Computed values

1. HfTi2Cr2N5 [R3m], +2.4% biaxial strain in the (0001) plane, other dimensions held: HSE12 DOS within ~0.2 eV of EF 0.134 states/eV per atom, spin polarization near EF -25.44 %, largest on-site spin moment 2.657 μB, energy relative to the unstrained structure 22.93 meV per atom, average in-plane stress (σxx + σyy)/2 (tensile > 0) 15.07 GPa
2. In4AgAl3 [P4/mmm]: LDA (VWN) DOS within ~0.2 eV of EF 0.414 states/eV per atom